First-principles data

A (001)-cut slab of Ta₅Mo₂ (about 14 Å thick ({310} on the underlying cubic axes), with Hf for the outermost Ta) was studied in DFT (PBEsol), where its density of electronic states g(E) within roughly 0.2 eV on either side of the Fermi level equals 1.042 states/eV per atom.

Within DFT-LDA, a (110)-cut slab of CaZnIn₄ (about 13 Å thick (on the ordered crystal's own axes)) is found to have a density of electronic states g(E) within roughly 0.2 eV on either side of the Fermi level of 0.392 states/eV per atom.

Within r2SCAN meta-GGA, the (110) surface of Au4Ag4Sn [I4/mmm] (18.9 Å film) (remark: doubtful) is found to have a density of electronic states g(E) within roughly 0.2 eV on either side of the Fermi level of 0.288 states/eV per atom.

the Ca₄AuZn(101) surface [P4/mmm, No. 123] (10.5 Å film) was studied in optB88-vdW, where its density of electronic states g(E) within roughly 0.2 eV on either side of the Fermi level equals 0.983 states/eV per atom.

A (100) film of CaMg2Cu4 (about 13 Å thick (on the ordered crystal's own axes), with Co for the outermost Cu) was studied in DFT (PBEsol), where its density of electronic states g(E) within roughly 0.2 eV on either side of the Fermi level equals 0.643 states/eV per atom, its spin polarization around the Fermi energy equals -36.29 % and its maximum spin magnetic moment on a single atom equals 1.634 Bohr magnetons.

Within r2SCAN meta-GGA, a (101̄1)-cut slab of Mg₂LaAs₂ (about 10 Å thick (on the ordered crystal's own axes), with Sb for the outermost As) is found to have a density of electronic states g(E) within roughly 0.2 eV on either side of the Fermi level of 0.459 states/eV per atom.

Within DFT-LDA, the HfTiSi₄(110) surface [F222, No. 22] (6.3 Å film) is found to have a density of electronic states g(E) within roughly 0.2 eV on either side of the Fermi level of 0.560 states/eV per atom.

Within WC, the CaRu₂As₂(100) surface [I4/mmm, No. 139] (6.2 Å film) is found to have a density of electronic states g(E) within roughly 0.2 eV on either side of the Fermi level of 0.679 states/eV per atom.

Within DFT (PBEsol), the MgTaIr₂(110) surface [P4/mmm, No. 123] (4.2 Å film) is found to have a density of electronic states g(E) within roughly 0.2 eV on either side of the Fermi level of 0.640 states/eV per atom.

Within DFT (PBEsol), MgAgBi [P4/nmm, No. 129] is found to have a density of electronic states g(E) within roughly 0.2 eV on either side of the Fermi level of 0.197 states/eV per atom, a G_VRH of 10.10 GPa, an E_VRH of 28.53 GPa, a second-order elastic constant C11 of 86.23 GPa, a second-order elastic constant C12 of 24.32 GPa and a second-order elastic constant C13 of 48.25 GPa.

the HfSbTe(100) surface [Immm, No. 71] (7.7 Å film) was studied in AM05, where its density of electronic states g(E) within roughly 0.2 eV on either side of the Fermi level equals 0.463 states/eV per atom.

the Mg₄Ag₃Sn(112̄0) surface [R3̄m, No. 166] (11.8 Å film) was studied in DFT-LDA, where its density of electronic states g(E) within roughly 0.2 eV on either side of the Fermi level equals 0.369 states/eV per atom.